Calculated properties

Compound; Space group; Case; Method; Remark; Result
orthorhombic TiMgCu2S2Se2; Fmm2; -; r2SCAN; -; enthalpy of formation -1.0 eV atom⁻¹
orthorhombic W2VC2N; Amm2; with the lattice vectors of NbW2C2N; PBEsol; -; "electronic DOS in a window of about ±0.2 eV centered on the Fermi energy 0.152 states/eV per atom; ħω_p (directional average) 2.059 eV; bulk resistivity × MFP, directional mean 43.92 10⁻¹⁶ Ω m²"
orthorhombic AlB4P4Sb; Imm2; -; PBEsol; -; enthalpy of formation -0.1 eV atom⁻¹
monoclinic AlGa3In2NP5; Cm; -; PET-MAD-S 1.6 (machine-learned potential); -; "polycrystalline P-wave velocity 5.738 km s⁻¹; polycrystalline shear wave velocity 3.237 km s⁻¹; Debye temperature (elastic) 393.2 K"
tetragonal zirconium palladium silicide Zr2PdSi2; P4/mbm; -; PBEsol; -; "minimum optical phonon frequency ω_min at the Γ point (imaginary modes negative) 109.8 1/cm; e-ph resistivity at 300 K (I ∥ ab) 56.49 μΩ·cm; phonon-limited resistivity along the c axis at 300 K 76.19 μΩ·cm; dimensionless electron–phonon coupling λ_el-ph 0.398; 300 K electron mean free path 5.141 nm"
TaVCu6Zn4; I4/mmm; +3.6% shear strain between [110] and [001]; MS-B86bl; -; calculated energy band gap 0.0 eV
CSe2; Cmce; at 6 GPa; rVV10; without LO-TO splitting; highest-frequency Γ mode without LO–TO splitting 1226 1/cm
tetragonal tantalum selenide TaSe4; P4/mcc; -; HSE06; -; calculated energy band gap 0.0 eV